Calculated properties

Q: What does r2SCAN+rVV10 give for the reaction Ru(chd)(CO)3 → Ru(chd)(CO)2* + CO* (Ru(chd)(CO)3 = tricarbonyl(1,3-cyclohexadiene)ruthenium) at a full inhibitor layer of (dimethylamino)trimethylsilane (bound by SiMe3(NMe2) → SiC5H14N* + ½ H2; 1.9 per nm²), less one molecule per cell, on bare Ru(0001) (1.57 nm² cell) (remark: the inhibitors move aside, over an unknown barrier)?
A: The TS Ru···C distance, shorter reacting contact is 1.88 angstrom and the TS Ru···C distance, longer reacting contact is 2.84 angstrom.